First-principles data

| Compound | System | Theory | Remark | Smallest bonded Ni–Si distance [angstrom] | Length of the longest nickel–silicon bond [angstrom] | Length of the Ni-Cl bond to the adsorbed species [angstrom] |
|---|---|---|---|---|---|---|
| pristine NiSi(010) in the Pnma setting with b as the smallest lattice parameter | surface Ni atom (bonded to 4 Si, and to Cl of the adsorbate; 0.1 Å above the adsorbate-free surface's top heavy atom) beside intact adsorbed SiCl2, θ = 0.89 nm⁻² | r2SCAN+rVV10 | the thin slab distorts; the surface is metastable, as it has a lower form; at best metastable, as a reacted form is lower | 2.22 | 2.36 | 2.47 |